Computed values

1. intermediate in the aqueous cleavage of the In-N bond of In(OH)2(H2O)-NHIn(OH)2(H2O) (a cluster model of InN) by HF with H3O⁺, 3 further explicit waters, etchant at 1 mol/L, its parts already together, a path on which the metal first binds the new group; at this point: with the bond whole and a new group other than water on the metal: B3LYP-D4/C-PCM In–N distance to the leaving group 2.198 Å, interatomic distance between In and F in the new bond 2.058 Å, entering group–reaction centre–leaving group bond angle 167 deg
2. TS2 for In–N cleavage in In(OH)2(H2O)-NHIn(OH)2(H2O) (InN cluster model) by HF + H3O⁺ in water, 3 further explicit waters, etchant at 1 mol/L, its parts already together, a path on which the metal first binds the new group; at this point: In-N breaks and H transfer: B3LYP-D4/C-PCM In–N distance to the leaving group 2.980 Å, magnitude of the unstable-mode frequency 153 1/cm